{"compound": "Sc-Pd-Sn compound Sc2Pd2Sn", "space_group": "R-3m, rhombohedral", "system": "(0001) slab, 4.9 Å thick film", "method": "PBEsol", "surface energy γ [J/m^2]": 1.40}
{"compound": "scandium titanium arsenide (Sc2TiAs3)", "space_group": "I4/mmm, tetragonal", "system": "(110) slab, 8.0 Å thick film", "method": "WC", "remark": "doubtful: it includes the strain energy of another functional's geometry", "surface energy γ [J/m^2]": 0.77}
{"compound": "titanium platinum telluride (Ti6PtTe2)", "space_group": "P-62m, hexagonal", "system": "(10-10) slab, 18.7 Å thick film", "method": "PBEsol", "surface energy γ [J/m^2]": 1.46}
{"compound": "magnesium zinc phosphide (MgZn2P2)", "space_group": "P-3m1, trigonal", "system": "(11-20) slab, 7.8 Å thick film", "method": "r²SCAN", "surface energy γ [J/m^2]": 0.86}
{"compound": "TaYN2O", "space_group": "Pmc21, orthorhombic", "system": "(010) slab, 10.9 Å thick film", "method": "SevenNet-0 (machine-learned potential)", "surface energy γ [J/m^2]": 0.86}
{"compound": "Ir-Rh compound IrRh3", "space_group": "Pm-3m, cubic", "system": "(111) slab, 6.6 Å thick film", "method": "PET-MAD-S 1.6 (machine-learned potential)", "surface energy γ [J/m^2]": 2.34}
{"compound": "Ag-Cu compound Ag3Cu7", "space_group": "Pmmm, orthorhombic", "system": "(110) slab, 4.0 Å thick film", "method": "PBEsol", "remark": "doubtful: the cells may differ in a second way, such as a distortion that only some of them made, so their differences needn't come from the stated change", "surface energy γ [J/m^2]": 1.43}
{"compound": "Pb2Cd2SnSe5", "space_group": "R-3m", "system": "(010) surface, 8.4 Å film", "method": "LAK", "remark": "doubtful: it includes the strain energy of another functional's geometry", "surface energy γ [J/m^2]": 0.15}
{"compound": "lanthanum cobalt platinum germanide (La2CoPtGe4)", "space_group": "Amm2, orthorhombic", "system": "(110) slab, 4.6 Å thick film", "method": "PET-OMat-S (machine-learned potential)", "surface energy γ [J/m^2]": 1.07}
{"compound": "radium beryllium phosphide (RaBe2P2)", "space_group": "I4/mmm, tetragonal", "system": "(100) slab, 9.4 Å thick film", "method": "PBEsol", "surface energy γ [J/m^2]": 0.95}
{"compound": "Mo-Ru-Ni compound MoRu2Ni", "space_group": "Imm2, orthorhombic", "system": "(100) slab, 6.8 Å thick film", "method": "r²SCAN", "surface energy γ [J/m^2]": 2.89}
{"compound": "Mg-Sc-Al compound Mg4Sc5Al", "space_group": "P4/mmm, tetragonal", "system": "(110) slab, 7.4 Å thick film", "method": "HSE06", "remark": "doubtful: it includes the strain energy of another functional's geometry", "surface energy γ [J/m^2]": 1.23}
{"compound": "magnesium cadmium mercury sulfide (MgCdHgS3)", "space_group": "Imm2, orthorhombic", "system": "(010) slab, 6.2 Å thick film", "method": "PBEsol", "surface energy γ [J/m^2]": 0.46}
{"compound": "Cu-Sn compound Cu2Sn3", "space_group": "R-3c, rhombohedral", "system": "(0001) slab, 7.9 Å thick film", "method": "LDA", "surface energy γ [J/m^2]": 1.14}
{"compound": "Li-Ta-Co-Al compound LiTaCoAl", "space_group": "F-43m, cubic", "system": "(110) slab, 8.3 Å thick film", "method": "PET-OMat-S (machine-learned potential)", "surface energy γ [J/m^2]": 1.97}
{"compound": "HfVGa", "space_group": "P4/nmm", "system": "(100) surface, 7.4 Å film", "method": "LDA", "remark": "doubtful: it includes the strain energy of another functional's geometry", "surface energy γ [J/m^2]": 2.52}
{"compound": "alpha-RuP4", "system": "(010) slab, 4.7 Å thick film", "method": "PBEsol", "surface energy γ [J/m^2]": 1.60}
{"compound": "Re-Ga compound ReGa3", "space_group": "P42/mnm, tetragonal", "system": "(100) slab, 9.7 Å thick film", "method": "r²SCAN", "remark": "doubtful: it includes the strain energy of another functional's geometry", "surface energy γ [J/m^2]": 1.80}
{"compound": "Ca-La-Pd-Au compound CaLaPdAu", "space_group": "F-43m, cubic", "system": "(110) slab, 10.2 Å thick film", "method": "r²SCAN", "surface energy γ [J/m^2]": 0.80}
{"compound": "Zn4CdSe2Te3", "space_group": "Cm, monoclinic", "system": "(010) slab, 4.2 Å thick film", "method": "vdW-DF2", "remark": "doubtful: it includes the strain energy of another functional's geometry", "surface energy γ [J/m^2]": 0.23}
{"compound": "B11 TiAg", "space_group": "P4/nmm", "system": "(101) surface, 10.8 Å film", "method": "HSE06", "remark": "doubtful: it includes the strain energy of another functional's geometry", "surface energy γ [J/m^2]": 1.83}
{"compound": "tungsten nickel silicide (WNiSi)", "space_group": "Pnma, orthorhombic", "system": "(001) slab, 13.9 Å thick film", "method": "HISS", "remark": "doubtful: it includes the strain energy of another functional's geometry", "surface energy γ [J/m^2]": 3.10}
{"compound": "titanium iridium silicide (Ti2IrSi2)", "space_group": "C2/m, monoclinic", "system": "(010) slab, 3.9 Å thick film", "method": "PET-OMAD-S (machine-learned potential)", "surface energy γ [J/m^2]": 2.30}
{"compound": "Sr-Pd-Al compound Sr2PdAl", "space_group": "R3m, rhombohedral", "system": "(11-20) slab, 4.4 Å thick film", "method": "SG4", "remark": "doubtful: it includes the strain energy of another functional's geometry", "surface energy γ [J/m^2]": 0.66}